First-principles data

Pb5S4Se (R-3m) was studied in vdW-DF-cx, where its volume equals 26 Å³/atom.
Within MACE-MPA-0 (machine-learned potential), Ca4PCl5 (C2/m) ([100] axis strained uniaxially by +1%) is found to have a volume of 29 Å³/atom.